First-principles data

[rVV10] TiPtSSe3 in P3m1: electronic density of states near the Fermi level (within about 0.2 eV) = 0.264 states/eV per atom, Hill shear modulus = 26.11 GPa, modulus of elasticity (Hill average) = 65.48 GPa, c11 = 130.9 GPa, c12 = 39.11 GPa, c13 = 23.80 GPa
[SCAN] RhPt in P4/nmm: electronic density of states near the Fermi level (within about 0.2 eV) = 1.473 states/eV per atom, average Fermi velocity = 3.839 10⁵ m/s
[SCAN] Zr2Te in P63/mmc: electronic density of states near the Fermi level (within about 0.2 eV) = 0.430 states/eV per atom
[SOGGA11] Ti3Rh2Pt in P4/mmm: electronic density of states near the Fermi level (within about 0.2 eV) = 1.218 states/eV per atom, Hill shear modulus = 50.28 GPa, modulus of elasticity (Hill average) = 138.4 GPa, c11 = 243.3 GPa, c12 = 129.7 GPa, c13 = 170.5 GPa
[HSE12s] Pt2LiB in P-3m1: electronic density of states near the Fermi level (within about 0.2 eV) = 0.184 states/eV per atom, average Fermi velocity = 7.345 10⁵ m/s
[MS0] Rh3Ga in Pm-3m: electronic density of states near the Fermi level (within about 0.2 eV) = 0.913 states/eV per atom, average Fermi velocity = 3.290 10⁵ m/s
[r²SCAN] W2GaC in P63/mmc, at 3 gigapascals: electronic density of states near the Fermi level (within about 0.2 eV) = 0.493 states/eV per atom
[PBEsol] B2 CoGa in Pm-3m, uniaxial [001] strain of +2%, laterally clamped (remark: doubtful: the average over energy may be far from the value at the Fermi level itself, and can even change the other way): electronic density of states near the Fermi level (within about 0.2 eV) = 0.676 states/eV per atom, average Fermi velocity = 2.693 10⁵ m/s
[r²SCAN] Cs2KPdCl5F in Cm (remark: doubtful: the average over energy may be far from the value at the Fermi level itself, and can even change the other way): electronic density of states near the Fermi level (within about 0.2 eV) = 0.512 states/eV per atom
[r²SCAN] NbMn4Cd in F-43m, fixed NbMn4In cell: electronic density of states near the Fermi level (within about 0.2 eV) = 0.443 states/eV per atom, spin polarisation of the electronic states near the Fermi level = 24.91 %, highest spin moment of any atom = 3.801 Bohr magnetons
[r²SCAN] BaPdP in P63/mmc (remark: doubtful): electronic density of states near the Fermi level (within about 0.2 eV) = 0.605 states/eV per atom
[PBEsol] Mo4MgGeC2 in P-6m2: electronic density of states near the Fermi level (within about 0.2 eV) = 0.501 states/eV per atom, Hill shear modulus = 106.9 GPa, modulus of elasticity (Hill average) = 266.8 GPa, c11 = 316.8 GPa, c12 = 87.38 GPa, c13 = 122.8 GPa